Simulation summary

r2SCAN+rVV10 run on H-free amorphous silicon oxycarbide with 9 at.% C (Si42C10O64 model), reaction Si-O + CH3OH → Si-OCH3 + H-O of one molecule with one Si-O bond, product state for one 1.67 Å Si–O bond chosen for a low-energy transition state, attacked Si bonded to 4 O, leaving O bonded to 2 Si with a bond angle of 133° (remark: the glass is a bond-switching model) finished: interatomic distance from the attacked Si center to the leaving-group O = 3.21 Å, Si(attacked)–O(molecule) distance = 1.62 Å, separation between the incoming molecule's O and the transferred H = 1.71 Å, distance between the leaving O and the transferred H = 0.98 Å
r2SCAN+rVV10 run on Si2N2O glass, reaction Si-O + CH3OH → Si-OCH3 + H-O of one molecule with one Si-O bond, product, one typical site with d(Si–O) = 1.61 Å and ∠Si–O–Si = 114° before reaction, attacked Si bound to 3 O + 1 N, leaving O to 2 Si (remark: a learned potential made the glass; the attacked bond doesn't fully break) finished: interatomic distance from the attacked Si center to the leaving-group O = 1.76 Å, Si(attacked)–O(molecule) distance = 1.69 Å, separation between the incoming molecule's O and the transferred H = 3.39 Å, distance between the leaving O and the transferred H = 1.03 Å
r2SCAN+rVV10 run on amorphous Si4O5N2, reaction Si-O + H2 → Si-H + H-O of one molecule with one Si-O bond, at one 1.62 Å bond picked as typical, with the attacked Si bonded to 3 O and 1 N, and the leaving O to 2 Si at an angle of 124° to the bond, with the molecule beside it, before it reacts (remark: a learned potential made the glass) finished: interatomic distance from the attacked Si center to the leaving-group O = 1.61 Å, distance between the attacked Si and the attacking H of the molecule = 3.71 Å, internuclear distance r between the attacking and transferred H atoms of the molecule = 0.74 Å, distance between the leaving O and the transferred H = 2.48 Å
r2SCAN+rVV10 run on Al2SiO5 glass, reaction Si-O + H2 → Si-H + H-O of one molecule with one Si-O bond, representative Si–O bond of 1.64 Å, attacked Si 4-coordinated by O, leaving O bonded to 1 Si and 2 Al at 128° and 132° to the bond, reactant complex with the molecule alongside (remark: a learned potential made the glass) finished: interatomic distance from the attacked Si center to the leaving-group O = 1.65 Å, distance between the attacked Si and the attacking H of the molecule = 5.04 Å, internuclear distance r between the attacking and transferred H atoms of the molecule = 0.75 Å, distance between the leaving O and the transferred H = 3.72 Å
r2SCAN+rVV10 run on HfSiO4 glass, reaction Si-O + CH3OH → Si-OCH3 + H-O of one molecule with one Si-O bond, single Si–O bond (1.62 Å) selected for a low-lying transition state, with the Si under attack coordinated by 4 O and the leaving O coordinated by 1 Si + 2 Hf, angles to the bond 93° and 171°, product state (remark: a learned potential made the glass; other bonds change too; the attacked bond doesn't fully break) finished: interatomic distance from the attacked Si center to the leaving-group O = 1.74 Å, Si(attacked)–O(molecule) distance = 1.94 Å, separation between the incoming molecule's O and the transferred H = 3.44 Å, distance between the leaving O and the transferred H = 0.99 Å
r2SCAN+rVV10 run on amorphous Zn2SiO4, reaction Si-O + HCl → Si-Cl + H-O of one molecule with one Si-O bond, at one 1.65 Å bond picked as typical, with the attacked Si bonded to 4 O, and the leaving O to 1 Si and 2 Zn at angles of 117° and 134° to the bond, in the product (remark: a learned potential made the glass; other bonds change too; the molecule splits at another bond first; the attacked bond doesn't fully break) finished: interatomic distance from the attacked Si center to the leaving-group O = 1.72 Å, Si(attacked)–Cl(molecule) distance = 2.46 Å, separation between the incoming molecule's Cl and the transferred H = 2.64 Å, distance between the leaving O and the transferred H = 1.00 Å